Simulation summary

Compound & Symmetry & System & Functional & Remark & Surface energy per unit area [J/m²] \\
\hline
YBO2Se & Cmc21 & (100) surface, 8.4 Å film & vdW-DF & doubtful: it includes the strain energy of another functional's geometry & 0.5 \\
(0 1 0) monoclinic ScPdAu$_{4}$ surface & No. 12 & thickness t = 12.9 Å & r²SCAN+D3(BJ)-ATM & - & 1.4 \\